First-principles data

With r2SCAN+rVV10, we obtain for a surface Hf atom (bonded to 5 F and 3 O; 2.1 Å below the adsorbate-free surface's top heavy atom) beside reacted HfI4 (split into HfI3 (on F) and I (on Hf)) on fluorinated monoclinic HfO2(-111), with 18.3 F per nm² (coverage 0.76 per nm²) (remark: the surface is metastable, as it has a lower form; other products may be lower) a d_min(Hf–F) of 1.90 Å, a length of the longest hafnium–fluorine bond of 2.31 Å, a d_min(Hf–O) of 1.95 Å and a length of the longest hafnium–oxygen bond of 2.25 Å.